DFT results

formula & space group & method & result \\
\hline
AlHfRhV & F$\bar{4}$3m, cubic & DFT-r2SCAN & magnetization 0.55 T \\
CoPdSi & P4/nmm, tetragonal & DFT-r2SCAN & magnetization 0.093 T; Fermi-level spin polarization -40 % \\